Calculated properties

Compound & Space group & Case & Theory & Remark & Result & lab value \\
\hline
Sr₃MoS₆ (strontium molybdenum sulfide) & C2/m & - & HSE & - & calculated band gap 0.57 eV & - \\
Mg5HgO6 & C2/m & - & MACE-MPA-0 (machine-learned potential) & - & energy of formation -2.34 eV/atom & - \\
intermetallic Ta₅WMn₄ & P4/mmm & - & r2SCAN+rVV10 & - & volume 14.6 Å³/atom & - \\
intermetallic La₂Y₄Li₅Ag & I4/mmm & - & MVS & - & density of states within about 0.4 eV of the Fermi level 1.023 states/eV per atom & - \\
Cd₄Sn₄Se₇Te & Pmm2 & same cell size and shape as Cd₄Zn₄Se₇Te & GGA-PBEsol & - & calculated band gap 0.00 eV & - \\
brownmillerite dicalcium aluminate & - & - & HSE & - & calculated smallest direct gap 5.309 eV & - \\
BaBe₂ZnB₂O₆F₂ & P3̄ & - & r²SCAN & doubtful & hole mass (harmonic mean over directions) 2.156 m_e & - \\
C12H12N2Te2 & P-1 & +2.4% uniaxial strain along [001], other dimensions held & HSE06+D3(BJ) & - & mean electron mass 1.15 m_e & - \\
In₃Al₃P₄As₂ & P3m1 & +3% (0001) biaxial strain, out-of-plane dimension fixed & MS0 & - & mean electron mass 0.10 m_e & - \\
LaCuSe₃ (lanthanum copper selenide) & R3̄c & - & MACE-MPA-0 (machine-learned potential) & - & shear modulus (Hill average) 9.50 GPa; Young's modulus (Hill average) 27.35 GPa; elastic constant C11 104.0 GPa; elastic constant C12 73.80 GPa; elastic constant C13 56.66 GPa; elastic constant C33 97.04 GPa & - \\
EuAgTeF & P4/nmm & - & PBEsol+SOC & - & largest spin moment on one atom 6.602 μB; largest orbital moment on one atom, in size 0.096 μB & - \\
xenon & Fm3̄m & - & DD-r2SCANH & - & calculated smallest direct gap 10.07 eV & Xe (solid, Fm-3m): band gap = 9.28 eV (exciton absorption spectrum) \\
CoPt2Zn & P4mm & - & MACE-MPA-0 (machine-learned potential) & without LO-TO splitting & top optical phonon 218 cm-1 & - \\
In₃Ag₂Co₂Sb₃ (indium silver cobalt antimonide) & P3m1 & - & r²SCAN & - & density of states within about 0.2 eV of the Fermi level 0.500 states/eV per atom & - \\
CrGeO₃ & Pmma & ferromagnetic (100) planes stacked antiferromagnetically & HSE & - & calculated band gap 1.09 eV & - \\
C₂₂H₂₅Br₂NO₂S₂Sn & P1̄ & - & optB88-vdW & - & calculated smallest direct gap 1.609 eV & - \\
ScZrTaO6 & P42nm & +1.5% shear strain between [001] and [110] & r²SCAN & - & hole mass (harmonic mean over directions) 2.032 m_e; energy relative to the unstrained cell 0.841 meV/atom; shear stress 1.478 GPa & - \\
intermetallic Ta₂RuCo₃Ni₂ & Cmmm & - & r²SCAN & - & volume 12.5 Å³/atom & - \\
2H-Si₀.₅Ge₀.₅ & - & - & GFN1-xTB (tight binding) & - & lowest optical phonon at the zone centre (negative if imaginary) 62.44 cm⁻¹ & - \\
C₁₀H₁₆N₂S₂ & P1̄ & external pressure of 1 GPa & rVV10 & - & hole mass (harmonic mean over directions) 1.736 m_e & - \\
SrNiCuSi (strontium nickel copper silicide) & R3m & - & GGA-PBEsol & - & energy of formation -0.42 eV/atom & - \\
SnSi4 & I-4m2 & +2% biaxial strain in the (001) plane, other dimensions held & r²SCAN & - & energy relative to the unstrained cell 10.39 meV/atom; mean in-plane stress, positive in tension 3.513 GPa & - \\
PdNiGe₂ (palladium nickel germanide) & P2₁/m & uniaxial strain ε = -3.6% along [001] & GGA-PBEsol & doubtful & energy relative to the unstrained cell 6.711 meV/atom & - \\
intermetallic Pt₇Al & Fm3̄m & same cell size and shape as Hg₇Al & GGA-PBEsol & - & density of states within about 0.2 eV of the Fermi level 1.897 states/eV per atom & - \\
C₇H₅AtO₂ & P2₁ & - & MS-PBEl & doubtful: it includes the strain energy of another functional's geometry & energy of formation -0.18 eV/atom & - \\
Co4CuSe8 & F-43m & - & r²SCAN & - & volume 18.5 Å³/atom & - \\
RbFeGaF₆ (rubidium iron gallium fluoride) & P312 & sheared by +2.4% between the [0001] and [11̄00] axes & HSE & - & largest spin moment on one atom 3.635 μB; shear stress 0.283 GPa & - \\
SrCuMnGe₂ (strontium copper manganese germanide) & I4̄m2 & - & HSEsol & - & lowest optical phonon at the zone centre (negative if imaginary) 81.97 cm⁻¹ & - \\
carbon diselenide & P4₂/mnm & - & mBEEF & doubtful: it includes the strain energy of another functional's geometry & energy relative to the Pnma structure 9.96 meV/atom & - \\
La4Ti3O12 & R-3 & - & r²SCAN & - & lattice constant a 5.565 Å; lattice constant c 26.20 Å; density 6.317 g/cm³; mean distance to the nearest neighbour 2.024 Å; shortest distance from O to its first shell of neighbours 1.870 Å; longest distance from O to its first shell of neighbours 2.097 Å & a = 5.551, c = 26.178 Å (12R) \\
Be₂Cd₃Se₃Te₂ & R3m & - & PET-OMat-S (machine-learned potential) & - & energy of formation -0.48 eV/atom & - \\
intermetallic UPt & Cmcm & - & LDA & doubtful: a label or description may not fit the structure that was computed & largest spin moment on one atom 0.406 μB & - \\